DFT results

decomposition of adsorbed CH3OH to adsorbed CH3 and adsorbed OH on Si/Ti-terminated Ti5Si3(0001) by harmonic transition-state theory on rev-vdW-DF2 (remark: this method missed its lab check on barriers; the program warned about an electronic state) → base-10 logarithm of the forward reaction rate constant in s⁻¹ at 200 °C 6.8, base-10 logarithm of the forward reaction rate constant in s⁻¹ at 300 °C 7.9, base-10 logarithm of the forward reaction rate constant in s⁻¹ at 400 °C 8.7, log10(k_rev/s⁻¹) at 300 °C, per site at unit coverages -20.0, log10 of the reactive sticking coefficient at 300 °C -0.1
aqueous-phase Si–P bond scission in the cluster model Si(OH)3–PH2 of P-doped Si, etchant HF2⁻, 3 added explicit waters, c(etchant) = 1 mol/L, along the associative path by ωB97M-V/C-PCM//B3LYP-D4 (remark: this method missed its lab check) → relative Gibbs energy of the pre-reactive complex (25 °C, separated reactants as zero) 7.7 kJ/mol, free energy of the Si–F bond-forming transition state TS1 relative to the isolated reactants at 25 °C 44.9 kJ/mol, ΔG(INT1, adduct) at 25 °C relative to separated reactants 31.0 kJ/mol, free energy of the second transition state (Si–P bond breaking) relative to the isolated reactants at 25 °C 40.8 kJ/mol, relative Gibbs energy ΔG of INT2 (bond cleaved, incoming group bound to the central atom, 25 °C, separated reactants as zero) 18.9 kJ/mol, Gibbs free energy of TS3 (H transfer) relative to the separated reactants at 25 °C 27.0 kJ/mol
reaction Rh(acac)(cod)* → Rh(acac)* + cod* on Rh(211) precovered with 5.6 CH3 per nm², 1.78 nm² cell, acac: acetylacetonate, cod: 1,5-cyclooctadiene by harmonic transition-state theory on optB88-vdW//rev-vdW-DF2 (remark: the same calculation in rev-vdW-DF2 missed its lab check on clean surfaces' barriers; the layer rearranges into a higher form than its reference, and a lower one may exist; a lower path may have been missed; DFT didn't follow the whole path; may be too fast, as any rise to the separated fragments isn't counted) → base-10 logarithm of the forward reaction rate constant in s⁻¹ at 200 °C -19.9, base-10 logarithm of the forward reaction rate constant in s⁻¹ at 300 °C -14.2, base-10 logarithm of the forward reaction rate constant in s⁻¹ at 400 °C -10.3, log10 of the probability of reaction per impinging gas molecule at 300 °C, provided the layer does not block it -24.2
clean (10-10)-oriented GaN surface, Mg atom (bonded to 4 C, and to 2 N of the surface) of intact adsorbed MgCp2, surface coverage 1.01 nm⁻² by r2SCAN ΔSCF on r2SCAN+rVV10 geometries (remark: not checked against measurements; partly dissociated, with a bond stretched by over 18%) → Mg 2p3/2 XPS shift relative to Mg bonded to 10 C in magnesocene vapor -0.79 eV, initial-state part of the Mg 2p3/2 shift (relative to Mg bonded to 10 C in gaseous MgCp2) 0.76 eV, final-state (screening) part of the Mg 2p3/2 shift (relative to Mg bonded to 10 C in gaseous MgCp2) -1.55 eV